When an In atom (bonded to 6 O; 3.83 Å from the defect) at an O vacancy (charge +2; the missing O was bonded to 1 In, 1 Ga and 2 Zn; nearest metals In at 2.3 Å, Zn at 2.4 Å, Zn at 2.5 Å, Ga at 2.8 Å and Zn at 3.4 Å) in amorphous InGaZnO4 of low density (5.24 g/cm³) is calculated with r2SCAN meta-GGA (remark: not checked against measurements; a learned potential made the glass; without the cell's charged background, about 0.2 eV higher per unit of positive charge; with the core hole its sign may differ), the initial-state In 1s binding-energy shift (relative to its element's mean in the defect-free film) is 0.52 eV and the initial-state In 1s binding-energy shift (relative to the same atom without the defect) is 0.35 eV.
When atomic O adsorbed on Ru/Si-terminated CsCl-type RuSi(110) is calculated with r2SCAN+rVV10//rev-vdW-DF2 (remark: the same calculation in rev-vdW-DF2 missed its lab check), the formation energy (against H2O(g) and H2(g)) is -0.30 eV.
When a surface Co atom (bonded to 7 Si, and to C of the adsorbate; 0.2 Å below the adsorbate-free surface's top heavy atom; one of 2 alike) beside reacted Co2(CO)8 (split into 2 × C4CoO4 (on Co and Si)) on clean Si-Co-Si trilayer-terminated CoSi2(111) (coverage 0.91 per nm²) is calculated with r2SCAN ΔSCF on r2SCAN+rVV10 geometries (remark: its lab check passed, but had no case like this; its calibration, in a metal, may not carry over; other products may be lower), the core-level Co 2p3/2 binding energy (from the Fermi level, calibrated to one measured line) is 778.89 eV.
We ran DFT (PBEsol) on interstitial H in zinc-blende GaAs in F-43m (charge -1) (remark: from a small supercell, whose images affect the defect strongly) and found that its on-site force constant of H (softest direction) is 1.8 eV/Å², its on-site force constant of H (intermediate direction) is 1.8 eV/Å² and its on-site force constant of H (stiffest direction) is 6.9 eV/Å².
We ran PBE0-D3(BJ)//ωB97X-D3(BJ) on the gas-phase proton-transfer reaction SiF4 + HI → SiF3I + HF (remark: the same calculation in ωB97M-V missed its lab check on activation energies) and found that its activation enthalpy at 298 K (from separated reactants, singlet path) is 161.8 kJ/mol.
We ran PBEsol on HSE06 geometries on F on C's site next to a vacancy of Si in 4H-SiC in P63mc (4H polytype, charge 0, spin 1/2, on the hexagonal site of C and the quasi-cubic site of Si, about C1 symmetry) and found that its net spin on all the C atoms is 0.93 electrons, its net spin on all the F atoms is 0.00 electrons and its net spin on all the Si atoms is 0.07 electrons.
We ran B2GP-PLYP-D3(BJ)//ωB97X-D3(BJ) on the gas-phase dissociative electron attachment e⁻ + SiMe3(NEtMe) → SiMe2(NEtMe) + CH3⁻ (remark: not checked against measurements) and found that its thermochemical threshold energy at 0 K is 3.81 eV.
We ran r2SCAN meta-GGA on a free-standing [110] nanowire (d = 1.2 nm) of AlRu in Pm-3m, cubic (36 atoms per repeat, as Al18Ru18) and found that its share of the bulk's bonds lost in the ideal cut (bonds of up to 3.1 Å) is 22 % and its share of undercoordinated atoms in the ideal cut is 67 %.
We ran HSE06 on r2SCAN geometries on an O atom (bonded to 1 In, 1 Ga and 1 Zn; 3.62 Å from the defect) at interstitial H (charge +1; as a hydroxyl; nearest metals Zn at 2.5 Å, In at 2.5 Å, Zn at 2.8 Å, In at 2.8 Å and Zn at 2.8 Å) in In-Ga-Zn oxide (amorphous, 1:3:6 metal atomic ratio) (remark: such values missed their lab check; a learned potential made the glass) and found that its quadrupole coupling C_Q of ¹⁷O is 4.28 MHz.
We ran rev-vdW-DF2 on a cluster of 3 Ag atoms on the bare AlN(10-10) surface (unreacted with the surface) (remark: the same calculation in r2SCAN+rVV10 missed its lab check; the heaped form may be barely stable, or a saddle) and found that its energy of the heaped or upright form less the flat-lying form is 0.74 eV.
When a Bi_Ga center in beta-Ga2O3 in C2/m, monoclinic (charge +2, on the Ga site with 6 O at 1.94 to 2.07 Å, atom: Ga with 6 O at 1.90 to 2.16 Å, 3.2 Å from the defect) is calculated with HSE06 ΔSCF on r2SCAN geometries (remark: such values missed their lab check, which had only other elements), the core-level Ga 2p binding-energy shift (relative to the same site in the perfect crystal) is 0.89 eV and the core-level Ga 2p binding-energy shift (relative to the mean over Ga's sites in the perfect crystal) is 0.85 eV.
When the gas-phase dissociative ionization e⁻ + MoO2(OMe)2 → MoO2(OMe)⁺ + OCH3 + 2 e⁻ is calculated with PBE0-D3(BJ)//ωB97X-D3(BJ) (remark: not checked against measurements), the thermochemical threshold energy at 0 K is 12.62 eV.
We ran ωB97M-V/SMD//B3LYP-D4 on the Si-O scission intermediate (SiO2 model cluster: Si(OH)3-OSiH3, etchant: H2SO4, solvent: water) (3 further explicit waters, etchant at 1 mol/L, its parts already together, associative path; at this point: adduct) and found that its Si-O Wiberg bond order (bond to the leaving group) is 0.37, its intrinsic atomic orbital charge on the central Si is 1.87 e and its intrinsic atomic orbital charge on the leaving O is -0.82 e.
We ran ωB97M-V//ωB97X-D3(BJ) on gaseous Sn(OAc)2 (name: bis(acetato)tin) (remark: not checked against measurements) and found that its vertical ionization energy is 9.24 eV, its adiabatic ionization energy is 8.73 eV, its adiabatic electron affinity (the anion is rearranged) is 0.67 eV and its anion vertical detachment energy (the anion is rearranged) is 1.76 eV.
We ran r2SCAN on HSE06 geometries on Ga on Si's site next to a vacancy of Si in diamond cubic Si in Fd-3m (charge 0, spin 1/2, about Cs symmetry, nucleus: Si with 3 Si at 2.34 to 2.35 Å, with the most spin) (remark: the isotropic part lacks core polarization) and found that its isotropic ²⁹Si hyperfine coupling a is -331 MHz and its axial ²⁹Si hyperfine coupling b (A∥ = a + 2b) is -53.6 MHz.
We ran r2SCAN meta-GGA on an added P atom in a-TiN (relaxed from the largest voids, mean over sites) (remark: a learned potential made the glass) and found that its Bader charge of P (at rest) is -1.49 e, its Bader volume of P (at rest) is 22.1 Å³, its magnetic moment of P (at rest) is 0.0 μB and its distance from P to its nearest atom (at rest) is 2.34 Å.